Simulation summary

## Co₃Bi in I4/mmm
r²SCAN results
magnetic moment: 1.19 μB/atom

## YCr2Si2 in I4/mmm, +1% biaxial strain in the (001) plane
TM results
magnetic moment: 0.00 μB/atom